First-principles data

HSE06 gives a Si dangling bond (backed by three Si, a centre of the Pb family) near the interface of Si(001)/SiO2 interface, model 2 (distance from interface 1 into the Si: 1.1 Å) (remark: one site in one model) a total spin magnetic moment (q = +1) of 0.00 Bohr magnetons, a closest-neighbor bond length of the Si atom, to another Si, charge state +1 of 2.32 angstrom and a Q(Si) from IAO analysis, charge state +1 of 0.15 e.
PBE0-D3(BJ) on r2SCAN+rVV10 geometries predicts that the reaction B-O + NH3 → B-NH2 + H-O of one molecule with one B-O bond in BPSG with an atomic ratio B:P:Si = 3:2:14 (modeled as Si28B6P4O75) (for one 1.37 Å B–O bond chosen for a low-energy transition state, attacked B bonded to 3 O, leaving O bonded to 1 B and 1 Si with a bond angle of 144°) (remark: the glass is a bond-switching model; the highest of 3 saddles) has a calculated gamma-point energy gap of the simulation cell at the TS geometry of 7.62 eV.
r2SCAN with HSE06 band edges gives Zn incorporated on the Ge sublattice (Zn_Ge) in zinc-blende GeSi (under the most favourable growth conditions for the dopant, Δμ_Zn = 0 eV and Δμ_Ge = 0 eV relative to the elemental phases) (remark: not checked against measurements) a formation energy in the 0 charge state with the Fermi level at the valence band maximum of 1.94 eV, a formation energy in the -1 charge state with the Fermi level at the valence band maximum of 2.15 eV, a formation energy in the -2 charge state with the Fermi level at the valence band maximum of 2.60 eV and a formation energy with the Fermi level at midgap of 1.51 eV.
HSE06-D3(BJ)//r2SCAN+rVV10 predicts that MoOF4 adsorbed on monoclinic ZrO2(-111), hydroxylated (4.5 bridging OH per nm²) (lateral cell area: 1.33 nm²) (remark: not checked against measurements; includes a rearrangement of the surface) has a molecular adsorption energy, E(surface + molecule) − E(surface) − E(molecule) of -3.17 eV.
ωB97X-D3(BJ) gives gas-phase silyl group transfer between GeH4 and SiH4 producing GeH3SiH3 and H2 a singlet TS entropy relative to isolated reactants (T = 298 K, p = 1 bar) of -101.1 J/(mol K) and a zero-point energy of the singlet transition state relative to the separated reactants of 0.2 kJ/mol.
PBEsol gives (Mg, Hf)-codoped w-GaN with Mg on 16.7% and Hf on 16.7% of cation sites ((0001)-oriented film at +2% biaxial strain, single Ga32Mg8Hf8N48 special quasirandom structure, monodomain) (remark: not checked against measurements) an elastic stiffness C11 of 251 GPa, an elastic stiffness C12 of 108 GPa, an elastic stiffness C13 of 101 GPa, an elastic stiffness C33 of 193 GPa and an elastic stiffness C44 of 81 GPa.
rev-vdW-DF2 with spin-orbit coupling predicts that two-layer InSe in parallel orientation (lower layer AbbA, upper layer BccB) (+2% equibiaxial strain, bottom-up stacking notation, uppercase anions) (remark: not checked against measurements) has an atom-averaged electrostatic potential of the upper layer minus that of the lower layer of 1.7 mV.
transition-state theory on ωB97M-V//r2SCAN+rVV10 predicts that the reaction O-AlMe2* + H2O2 → O-AlMe(OMe)* + H2O (oxidant's insertion; following O-H* + AlMe3 → O-AlMe2* + CH4; the grafted Al is bonded to one O and one OH of the surface) on hydroxylated α-Al2O3(0001), with 15.3 bridging OH per nm² (1.37 nm² cell) (remark: not checked against measurements) has a base-10 logarithm of the per-site rate (s⁻¹, per free site) of barrier crossing from the gas at 1 Torr and 100 °C of -0.9, a base-10 logarithm of the per-site rate (s⁻¹, per free site) of barrier crossing from the gas at 1 Torr and 200 °C of -0.5, a base-10 logarithm of the per-site rate (s⁻¹, per free site) of barrier crossing from the gas at 1 Torr and 300 °C of -0.1, a base-10 logarithm of the per-site rate (s⁻¹, per free site) of barrier crossing from the gas at 1 Torr and 400 °C of 0.1, a log10(k/s⁻¹) from the adsorbed state at 100 °C of 2.1 and a log10(k/s⁻¹) from the adsorbed state at 200 °C of 4.5.
r2SCAN + Boltzmann transport with electron-phonon scattering gives NiAs-type IrSn [P63/mmc] (remark: this method missed its lab check) an electron-phonon resistivity at 295 K along [100] of 7.84 micro-ohm cm, a phonon-limited electrical resistivity along c at 295 K of 17.2 micro-ohm cm, a phonon-limited electrical resistivity at 295 K from the direction-averaged conductivity of 9.58 micro-ohm cm and an EMFP at 295 K (ρλ product / phonon-limited resistivity) of 11.3 nm.
PBEsol predicts that Ge incorporated on the As sublattice (Ge_As) in AlAs (charge state -1) has an onsite force constant Φii of the germanium atom along any direction of 11.2 eV/Å².
scalar-relativistic r2SCAN gives the oxygen–thallium neutral-atom pair in isolation (different orbitals for different spins, lowest state found) an excess of α over β electrons at an interatomic distance of 1.8 Å of 1.
LDA predicts that Hf0.5Zr0.5O2 (Pca2₁) (single-domain (001) epitaxial film at -3% in-plane biaxial strain, single Hf16Zr16O64 SQS, 1 ∥ long axis, 3 ∥ polarization defined relative to the fluorite phase) (remark: not checked against measurements; functionals disagree widely) has a substrate-clamped piezoelectric constant d33,f in the out-of-plane direction of -1.65 pm/V.
B3LYP-D4/C-PCM with no outer waters predicts that aqueous C6H11N3O2²⁺ (singlet, protonated at amine N, carboxyl O and ring N ×2; ligand, in any protonation state: L-histidinate) has a highest harmonic vibrational frequency of 3681 cm⁻¹.
ωB97M-V//ωB97X-D3(BJ) gives the gas-phase dissociation TaEtCl → TaCl + C2H5 (remark: not checked against measurements; a ground state's spin is unsure) a bond dissociation energy (BDE) at 0 K of 3.17 eV.
ωB97X-D3(BJ) predicts that gaseous Ru(allyl)Br (name: (allyl)bromoruthenium) has a ZPE of 1.949 eV.
r2SCAN+rVV10 predicts that the reaction MoOF3* + H2 → MoHOF2* + HF on amorphous TiO2 (4.1 OH per nm²) that has undergone O-H* + MoOF4 → O-MoOF3* + HF (lateral cell area: 1.46 nm²) (remark: one patch of a glass that a learned potential made) has a net Bader charge of the reacting Ti atom at the TS of 2.36 e, a net Bader charge of the reacting Mo atom at the TS of 2.76 e and a net Bader charge of the reacting F atom at the TS of -0.72 e.
scalar-relativistic r2SCAN predicts that the boron–gold neutral-atom pair in isolation (putative electronic ground state) has an ε_HOMO(R = 0.2 Å) of -5.93 eV, an ε_HOMO(R = 0.25 Å) of -5.86 eV, an ε_HOMO(R = 0.3 Å) of -5.57 eV, an ε_HOMO(R = 0.35 Å) of -5.22 eV, an ε_HOMO(R = 0.4 Å) of -5.02 eV and an ε_HOMO(R = 0.45 Å) of -4.93 eV.
r2SCAN predicts that a single Mo vacancy at the bcc-Mo(110) surface (unreconstructed surface) (remark: not checked against measurements) has a hTST prefactor for jumps across [001] of 130 THz and a TS imaginary frequency, magnitude, across [001] of 2.2 THz.
HSE06 ΔSCF on r2SCAN geometries gives a Ga atom (neighbours O at 1.82, 1.86, 1.88 and 1.90 Å; nearest metal Zn at 3.09 Å) in a-InGaZnO4 model prepared by cooling at 270 K/ps (quenched, defect-free, sample ID 8) (remark: not checked against measurements; a learned potential made the glass) a Ga 2p core-level shift (CLS) from the mean Ga binding energy in the pristine film of 0.08 eV.
ωB97X-D3(BJ) gives gaseous SnF4(thf)⁺ (doublet, in loosely held pieces, cation of: tetrafluoro(tetrahydrofuran)tin) a Hirshfeld charge on Sn of 1.00 e, a least positive fluorine partial atomic charge (Hirshfeld) of -0.26 e, a maximum Hirshfeld atomic charge q_max(F) of -0.22 e, a Hirshfeld atomic spin population of tin of 0.00 and an unpaired spin population on each fluorine from Hirshfeld analysis of 0.00.
r2SCAN+rVV10 predicts that a perovskite cell of 8 SrTiO3 units with 4 of its strontium atoms replaced by calcium (single SQS, (001) film under +1% biaxial strain, space group Pm, pseudocubic axes a ≤ b) (remark: not checked against measurements; the perovskite cell's tilts and polarity may come from its cation order; for one orientation of the dopants) has an average cation–anion–cation bond angle between linked octahedra of 161.0 degrees.
ωB97X-D3(BJ) gives gaseous ZnMe(NHtBu)⁻ (doublet, anion of: (tert-butylamido)(methyl)zinc) (remark: the ion is at best metastable) a Hirshfeld charge on Zn of -0.06 e, a charge on the methyl ligand from Hirshfeld population analysis of -0.43 e, a Hirshfeld charge on the tert-butylamido ligand of -0.52 e, a Hirshfeld atomic spin population of zinc of 0.74, a sum of Hirshfeld atomic spin populations over the methyl ligand of 0.15 and a Hirshfeld spin population on the tert-butylamido ligand of 0.11.
B2GP-PLYP-D3(BJ)//ωB97X-D3(BJ) gives the gas-phase DI channel e⁻ + SbOBr2 → 2e⁻ + SbBr2⁺ + O (remark: not checked against measurements) a thermochemical onset at 0 K of 10.84 eV.
PBE0-D3(BJ)//ωB97X-D3(BJ) gives the process GaCl2(NC4H8)(g) + e⁻ → GaCl(NC4H8)(g) + Cl⁺(g) + 2e⁻ (ligand: pyrrolidino) (remark: not checked against measurements) a thermochemical onset at 0 K of 17.27 eV.